| Formula | Symmetry | Case | Theory | Remark | Result | measured |
|---|---|---|---|---|---|---|
| ordered Al0.25Ga0.75N | No. 156 | neutral aluminum vacancy, 32-atom cell | PBEsol0 | doubtful: the moment doesn't fit the electron count, so bands are partly filled on this k-mesh | calculated widest gap near the Fermi level 1.673 eV; calculated gap between filled and empty levels 0.000 eV; net spin moment of the cell 1.5 μB; largest spin moment on one atom 0.598 μB | Al0.25Ga0.75N (alloy, amorphous): optical gap 4.1 eV (film, from transmission cutoff near 300 nm, UV-visible transmission) |
| ordered W0.5Mo0.5STe | No. 156 | - | PBE0 | - | calculated widest gap near the Fermi level 1.552 eV; calculated gap between filled and empty levels 1.552 eV | - |
| LuAl3N4 | No. 156 | - | HSE06 hybrid DFT | - | calculated widest gap near the Fermi level 3.975 eV; calculated gap between filled and empty levels 3.975 eV | - |
| ordered GeS0.25Se0.5Te0.25 | No. 160 | - | GGA-PBEsol | - | calculated widest gap near the Fermi level 0.433 eV; calculated gap between filled and empty levels 0.433 eV | - |
| Mo2S2SeTe | P3m1 | Bi substituting for Se, 1 in 4 | optB86b-vdW | - | calculated widest gap near the Fermi level 0.274 eV; calculated gap between filled and empty levels 0.000 eV | - |
| Cd4Hg2S3Se3 | No. 1 | neutral cadmium vacancy (site 4 of 4), 24-atom cell | GGA-PBE | - | calculated widest gap near the Fermi level 0.491 eV; calculated gap between filled and empty levels 0.000 eV | - |
| bct C | I4/mmm | - | DFT-LDA | - | calculated widest gap near the Fermi level 2.258 eV; calculated gap between filled and empty levels 2.258 eV | C (diamond, Fd-3m): band gap 5.4 eV (0 K) |
| In2GaP3 | No. 119 | germanium-on-gallium substitution, under -1% of biaxial strain in the (001) plane (on the ordered crystal's own axes), 1 in 5 | PW91 | - | calculated widest gap near the Fermi level 0.723 eV; calculated gap between filled and empty levels 0.000 eV | - |